With r2SCAN+rVV10, we obtain for K1 Se3 (No. 5) a shear modulus of 5.6 GPa, a Young's modulus of 14.8 GPa, a Poisson ratio of 0.32, a density of 3.77 g/cm³, a hydrostatic bulk modulus of 12.4 GPa and a universal anisotropy index of 3.8.
With r2SCAN+rVV10, we obtain for K2Yb2BiSb (P4mm) a nearest neighbours (Yb–Sb) of 3.13 Å, a nearest neighbours (Yb–Bi) of 3.18 Å, a nearest neighbours (K–Bi) of 3.56 Å and a nearest neighbours (K–Sb) of 3.57 Å.